Computed values

When an In atom (bonded to 6 O and 1 H; to 6 O without the defect; 2.14 Å from the defect) at interstitial H (charge -1; as H on metal; nearest metals In at 1.8 Å, In at 1.9 Å, In at 2.1 Å, Zn at 3.1 Å and In at 3.4 Å) in non-crystalline In-Zn oxide of metal composition In:Zn = 5:1 is calculated with LAK on r²SCAN geometries (remark: such values missed their lab check, which had only other elements; a learned potential made the glass; the structure isn't a minimum in HSE06; usually not the lowest form at this charge), the C_Q (e²qQ/h) of ¹¹⁵In is 168 MHz.
When a copper atom occupying a silicon lattice site (Cu$_\text{Si}$) in Ni$_{2}$Si (dinickel silicide) in Pnma is calculated with r2SCAN meta-GGA, the partial charge on copper from Bader analysis is 0.02 e, the local magnetic moment on Cu is 0 Bohr magnetons, the V$_{rel}$ is 0.2 Å^3, the shortest Cu-Ni interatomic distance is 2.37 Å and the shortest Cu-Si interatomic distance is 2.94 Å.
When an N atom (bonded to 3 Ga at 1.84 Å; 2.1 Å from the defect's centre; 6.1 Å into the GaN from the interface at the N face (000-1) of GaN) at a Ga vacancy (charge -3; 6.1 Å into the GaN from the interface at the Ga face (0001) of GaN) in a stack of Al2O3 on GaN(0001) is calculated with HSE06 hybrid DFT (remark: one small model of the interface; the glass has partly ordered), the ground-state intrinsic atomic orbital (IAO) charge on the nitrogen atom is -0.92 e.
When outward migration of H at the Si-terminated (10$\bar{1}$1) surface of hexagonal MoSi$_{2}$ (1.4 H/nm², subsurface (≤ 2.15 Å deep) → surface, most stable site of each) is calculated with RPBE on rescaled rev-vdW-DF2 geometries (remark: not checked against measurements), the overall activation energy (no ZPE) is 0.00 eV.
When V segregant at the Al-terminated Rh(111)/α-Al$_{2}$O$_{3}$(0001) coincidence interface (lowest-energy site, one solute atom per 0.75 nm², 3:1 surface unit cell match, twist angle 30°, Al$_{2}$O$_{3}$ strain -2.2% and -2.2%) is calculated with r2SCAN meta-GGA (remark: an idealized interface, with no sites tried inside the Al2O3; the host has moments that may be an artifact), the solute-to-nearest-Rh distance for the V solute is 2.58 Å, the Bader charge of the V solute is 1.32 e, the Hirshfeld-partitioned magnetic moment of solute V is 0.00 Bohr magnetons and the Voronoi volume of the V solute is 13.0 Å^3.
When an In atom (neighbours O at 2.09, 2.15, 2.16 and 2.21 Å; H at 1.74 Å; nearest metal Zn at 3.12 Å; 1.74 Å from the defect) at an O vacancy holding one H (charge -1; as H on metal; the missing O was bonded to 4 In; nearest metals In at 2.0 Å, In at 2.0 Å, In at 2.5 Å, In at 2.5 Å and Zn at 3.4 Å) in amorphous mixed oxide of indium, gallium and zinc in the atomic proportions 10:1:1 is calculated with HSE06 on r²SCAN geometries (remark: such values missed their lab check, which had only other elements; a learned potential made the glass; it may ionize in a larger cell; metals trap two of the electrons, and in HSE06 such forms are almost never as stable as charge +1), the C_Q (e²qQ/h) of ¹¹⁵In is -401 MHz and the quadrupolar asymmetry parameter η$_{Q}$ is 0.51.
We ran r²SCAN+rVV10 on SiMe3(NMe2) adsorbed on GaN(0001), with H on three in four of the top Ga atoms (molecular adsorption, coverage 0.95 nm⁻²) (remark: the slab has an unscreened polarization field) and found that its shortest bond length between an C atom of the adsorbate and an Ga atom of the surface is 2.32 Å, its largest change in Si-C bond length on adsorption is 0.064 Å and its largest change in Si-N bond length on adsorption is -0.025 Å.
When the W/o-ZrO$_{2}$/W stack in short circuit ((001)-oriented Pca2_1 film, (110)-oriented metal) (8 cation planes thick, bcc W strained to fit the film, abrupt single-domain model, polarization counted from cubic fluorite, with 1/2 O removed and 1/2 F added for each outermost cation at its top interface, polarized away from the top interface) is calculated with LDA on r²SCAN+rVV10 geometries (remark: the same calculation in HSE06 missed its lab check), the conduction-band offset from the electrode Fermi level (P away from the interface) is 1.10 eV, the φ$_{Bn}$ at the interface where P points from the film into the electrode is 1.58 eV, the φ$_{Bp}$ at the interface where P points from the electrode into the film is 2.71 eV and the φ$_{Bp}$ at the interface where P points from the film into the electrode is 2.23 eV.